CuAu-I ordered In₀.₅Ga₀.₅As, biaxial ε∥ = -0.75%, (001) plane by PBE+D3(BJ) -> atomic volume 25.7 A^3/atom
HfS₆Sn₂ (P3̄m1, No. 164), biaxial ε∥ = -2%, (0001) plane by PBEsol -> electron band mass 0.48 m0
NiTi2As2O10 (P21/c) by PBE+U -> atomic volume 12.9 A^3/atom
ordered Mg₀.₅Zn₀.₅O (P3m1, No. 156), biaxial ε∥ = +3%, (0001) plane by CHGNet 0.3.0 (machine-learned potential) -> atomic volume 12.5 A^3/atom